Computed values

Calculations on Tl2PdClBr3 [Amm2] with DD-PBE0 (remark: doubtful) yield a computed widest band gap in the vicinity of the Fermi level of 2.534 eV.
Calculations on monoclinic Mo3 S2 Te6 W1 [No. 6] with mBEEF yield a DOS near E_F (about ±0.4 eV) of 0.297 states/eV per atom.
With MS-PBEl, we obtain for the hexagonal Nb1 Ni3 (10-10) surface [No. 194] (8.8 Å film) a vacuum work function of 4.35 eV.
With r²SCAN+SOC, we obtain for the tetragonal N2 Te1 U2 (101) surface [No. 139] (7.3 Å film) (remark: doubtful: it includes the strain energy of another functional's geometry) a surface energy γ of 1.10 J m-2.
With OFR2, we obtain for S substituting for O in Ra2ScPtO6 [Fm-3m] (1 in 24) (remark: doubtful: it includes the strain energy of another functional's geometry) an energy of substitution of 3.08 eV.
Calculations on monoclinic Ba2 Br1 Cl3 H2 [No. 6] with r2SCAN yield an atomic volume of 26.0 Å³/atom.
With r2SCAN, we obtain for the (010) surface of Ba2CaIn2Sb4 [C2/m] (7.7 Å film) an avg. NN distance r_NN of 3.030 Å, a distance between the top and bottom atomic planes of the slab of 5.822 Å and a minimum atomic pair distance r_min of 2.784 Å.
With r2SCAN, we obtain for the orthorhombic Ga1 Pt1 Sc1 (010) surface [No. 62] (6.5 Å film) a surface energy γ of 1.68 J m-2.